Calculated properties

## clean tungsten (110) surface, reaction C6H5* + H2 → C6H6 + H* at a full inhibitor layer of C6H6 (bound by C6H6 → C6H5* + ½ H2; 2.7 per nm²), 1.48 nm² cell, gas at 10 Pa
transition-state theory on optB88-vdW//r²SCAN+rVV10 results
remark: r2SCAN+rVV10 missed its lab check on layers' densities and losses; a lower path may exist; the loss may only thin the layer; the saddle may be that of another motion
log10(net TOF / s⁻¹) at 150 °C, without competing reactions: -7.4
log10(net TOF / s⁻¹) at 250 °C, without competing reactions: -4.6
log10(net TOF / s⁻¹) at 350 °C, without competing reactions: -2.8
log10(net TOF / s⁻¹) at 450 °C, without competing reactions: -1.6

## bare TiN(100) slab, reaction [C2H5S]* + MoCl5 → Cl* + [C2H5S]MoCl4* at a full inhibitor layer of ethanethiol (bound by EtSH → C2H5S* + ½ H2; 5.0 per nm²), 1.78 nm² cell, gas at 10 Pa
transition-state theory on r²SCAN+rVV10 results
remark: not checked against measurements; from a constrained structure, not a true saddle; in the adsorbed product the ligand only bridges to the surface; its electronic state is in doubt; no saddle was found; other bonds change too; the adsorbed precursor is ionized, so this holds only at about one per cell; the product can fall back, so it assumes a further step that takes 1 s; with estimated vibrations
log10(net TOF / s⁻¹) at 250 °C, without competing reactions: 4.1
log10(net TOF / s⁻¹) at 400 °C, without competing reactions: 3.9
log10(net TOF / s⁻¹) at 550 °C, without competing reactions: 0.7

## clean copper (111) surface, reaction Al(iBu)3 → AlC8H18* + C4H8* + H* (in which further bonds part too; Al(iBu)3 = triisobutylaluminium), 1.48 nm² cell, gas at 10 Pa
transition-state theory on r²SCAN+rVV10 results
remark: this method missed its lab check on sticking probabilities; a by-product's leaving isn't counted; a lower path may exist; assumes that the H is carried off; other bonds change too
log10(net TOF / s⁻¹) at 150 °C, without competing reactions: 3.0
log10(net TOF / s⁻¹) at 250 °C, without competing reactions: 4.1
log10(net TOF / s⁻¹) at 350 °C, without competing reactions: 4.2
log10(net TOF / s⁻¹) at 450 °C, without competing reactions: 4.1

## surface-chlorinated (-111)-oriented monoclinic HfO2 carrying 2.3 terminally bound and 6.9 bridge-bonded Cl per nm², reaction Cl* + MoO2Cl2 → MoO2Cl3* (bound by one of its O in the place of that Cl), 1.31 nm² cell, gas at 10 Pa
transition-state theory on rev-vdW-DF2//r²SCAN+rVV10 results
remark: this method missed its lab check on sticking probabilities; includes the strain of a crowded layer; the product can fall back, so it assumes a further step that takes 1 s
log10(net TOF / s⁻¹) at 150 °C, without competing reactions: -10.4
log10(net TOF / s⁻¹) at 250 °C, without competing reactions: -11.0
log10(net TOF / s⁻¹) at 350 °C, without competing reactions: -11.3
log10(net TOF / s⁻¹) at 450 °C, without competing reactions: -11.6

## clean ruthenium (0001) surface, reaction [C6H17N2Si]* + HfCp2Me2 → Me* + [C6H17N2Si]Hf(C5H5)2Me* (HfCp2Me2 = bis(cyclopentadienyl)dimethylhafnium) at a full inhibitor layer of bis(dimethylamino)dimethylsilane (bound by SiMe2(NMe2)2 → SiC6H17N2* + ½ H2; 1.9 per nm²), 1.57 nm² cell, gas at 10 Pa
transition-state theory on optB88-vdW//r²SCAN+rVV10 results
remark: not checked against measurements; an unconfirmed saddle; with estimated vibrations
log10(net TOF / s⁻¹) at 150 °C, without competing reactions: -19.4
log10(net TOF / s⁻¹) at 250 °C, without competing reactions: -16.4
log10(net TOF / s⁻¹) at 350 °C, without competing reactions: -15.4

## amorphous WO3 slab with a surface OH density of 4.1 per nm², modeling the native oxide on tungsten, reaction O-H* + MoO2Cl2 → O-MoO2Cl* + HCl at a full inhibitor layer of butylphosphonic acid (bound by BuPO3H2 + OH* → PC4H10O3* + H2O; 1.4 per nm²), less one molecule per cell,, 1.46 nm² cell, gas at 10 Pa
transition-state theory on r²SCAN+rVV10 results
remark: not checked against measurements; a lower path may exist; from a constrained structure, not a true saddle; one patch of a glass that a learned potential made; the constraint may raise the top; with estimated vibrations
log10(net TOF / s⁻¹) at 250 °C, without competing reactions: -0.5
log10(net TOF / s⁻¹) at 400 °C, without competing reactions: -0.6
log10(net TOF / s⁻¹) at 550 °C, without competing reactions: -0.6

## amorphous SiO2 with 4.1 OH/nm², reaction [C4H12NSi]* + Mo(MeCp)(CO)2(NO) → [C4H12NSi]Mo(MeCp)(CO)(NO)* + CO (Mo(MeCp)(CO)2(NO) = dicarbonyl(methylcyclopentadienyl)(nitrosyl)molybdenum) at a full inhibitor layer of bis(dimethylamino)dimethylsilane (bound by SiMe2(NMe2)2 + H* → SiC4H12N* + C2H7N; 2.1 per nm²), 1.45 nm² cell, gas at 10 Pa
transition-state theory on HSE06-D3(BJ)//r²SCAN+rVV10 results
remark: not checked against measurements; an unconfirmed saddle; one patch of a glass that a learned potential made; the slab has a lower form; with estimated vibrations
log10(net TOF / s⁻¹) at 150 °C, without competing reactions: -16.2
log10(net TOF / s⁻¹) at 250 °C, without competing reactions: -13.4
log10(net TOF / s⁻¹) at 350 °C, without competing reactions: -11.4

## hydroxylated monoclinic ZrO2(-111), with 4.5 bridging OH per nm², carrying the product of Ru(C6H6)(chd) → Ru(C6H6)* + chd, reaction Ru(C6H6)* + H2 → RuH(C6H6·H)*, 1.33 nm² cell, gas at 10 Pa
transition-state theory on ωB97M-V//r²SCAN+rVV10 results
remark: not checked against measurements; a lower path may exist; the path runs on past a lower product; the product can fall back, so it assumes a further step that takes 1 s; with estimated vibrations
log10(net TOF / s⁻¹) at 150 °C, without competing reactions: -9.4
log10(net TOF / s⁻¹) at 250 °C, without competing reactions: -9.8
log10(net TOF / s⁻¹) at 350 °C, without competing reactions: -10.0
log10(net TOF / s⁻¹) at 450 °C, without competing reactions: -10.2

## amorphous Si3N4 bearing 4.3 fluorine atoms and 4.3 NH groups per square nanometer, reaction N-H* + Hf(MeCp)2Me(OMe) → N-Hf(MeCp)2Me* + MeOH (Hf(MeCp)2Me(OMe) = methoxo(methyl)bis(methylcyclopentadienyl)hafnium), 1.16 nm² cell, gas at 10 Pa
transition-state theory on ωB97M-V//r²SCAN+rVV10 results
remark: r2SCAN+rVV10 missed its lab check on sticking probabilities; its edge-sharing tetrahedra may be unusually reactive; one patch of a glass that a learned potential made; the slab has a lower form; with estimated vibrations
log10(net TOF / s⁻¹) at 150 °C, without competing reactions: -4.9
log10(net TOF / s⁻¹) at 250 °C, without competing reactions: -4.7
log10(net TOF / s⁻¹) at 350 °C, without competing reactions: -4.5
log10(net TOF / s⁻¹) at 450 °C, without competing reactions: -4.4